Compound, Space group, Functional, Theoretical width of the largest electronic gap close to EF [eV], Theoretical energy gap between occupied and unoccupied states [eV]
triclinic CrInBF₆, P1, DFT (LDA), 0.970, 0.970